{"formula": "MFM capacitor at V = 0 (film: Pca21 ZrO2 (001), both electrodes: W (110))", "case": "8 cation planes thick, bcc W strained to fit the film, abrupt single-domain model, polarization counted from cubic fluorite, with 1/2 O added and 1/2 H added for each outermost cation at its top interface, at the bottom electrode", "xc": "PBEsol with a finer k-mesh on r2SCAN+rVV10 geometries", "remark": "the same calculation in r2SCAN+rVV10 missed its lab check; includes any change in the interface's bonding", "ΔφBn on switching P from pointing toward the electrode to pointing away from it [eV]": -0.34}
{"formula": "a shorted capacitor of polar (Pca21) Hf0.5Zr0.5O2 (111) between Rh(111) electrodes", "case": "6 cation planes thick, ordered alloy, fcc Rh strained to fit the film, abrupt single-domain model, polarization counted from cubic fluorite, with 1 O added for each outermost cation at its top interface, at the top electrode", "xc": "LDA on r2SCAN+rVV10 geometries", "remark": "the same calculation in r2SCAN+rVV10 missed its lab check; includes any change in the interface's bonding", "ΔφBn on switching P from pointing toward the electrode to pointing away from it [eV]": -0.15}
{"formula": "MFM capacitor at V = 0 (film: Pca21 Hf0.5Zr0.5O2 (001), both electrodes: Mo (110))", "case": "8 cation planes thick, ordered alloy, bcc Mo strained to fit the film, abrupt single-domain model, polarization counted from cubic fluorite, with Mo in place of all the outermost cations and 1 O added for each outermost cation at its top interface, at the bottom electrode", "xc": "LDA on r2SCAN+rVV10 geometries", "remark": "the same calculation in r2SCAN+rVV10 missed its lab check; sensitive to spin; includes any change in the interface's bonding", "ΔφBn on switching P from pointing toward the electrode to pointing away from it [eV]": 0.22}